Computed values

InY2N (C2/m, monoclinic); DFT-LDA; density of states within about 0.4 eV of the Fermi energy 0.587 states/eV per atom
MgLaZnIn2 (I-4m2); PET-MAD-S 1.6 (machine-learned potential); bulk elastic modulus 62 GPa
TlNiCoMn (F-43m, cubic); DFT-LDA; formation enthalpy 0.3 eV atom⁻¹
Bi4Sb2Se3 (P-3m1); rVV10; calculated lowest direct bandgap 0.397 eV
Al5InP6 (C222, orthorhombic); DFT (PBEsol); formation enthalpy -0.5 eV atom⁻¹
FrKI2 (R-3m), -1.5% biaxial strain in the (0001) plane; BEEF-vdW; E_strain 1.046 meV atom⁻¹; direction-averaged in-plane stress σip (positive for tension) -0.191 GPa
CSi2 (I4_1/amd, tetragonal); hybrid DFT (HSE06); density of states within about 0.2 eV of the Fermi energy 0.078 states/eV per atom
MgSbTe2Br (C2/m, monoclinic); DFT (r2SCAN); mh* (harmonic average over directions) 0.535 m_e
Ba3Bi2O8 (R-3m); r²SCAN+D3(BJ); formation enthalpy -2.0 eV atom⁻¹
ordered In0.5Ga0.5Bi (I-42d, tetragonal); vdW-DF-cx; density of states within about 0.2 eV of the Fermi energy 0.093 states/eV per atom
La3Ba (P4/mmm, tetragonal); PET-MAD-S 1.6 (machine-learned potential) (remark: without LO-TO splitting); maximum zone-center phonon frequency (no LO-TO splitting) 85 cm-1
molybdenum monocarbide (MoC) (Cmcm, orthorhombic); DFT (PBEsol); density of states within about 0.2 eV of the Fermi energy 0.487 states/eV per atom; average band velocity magnitude at EF 5.921 10⁵ m/s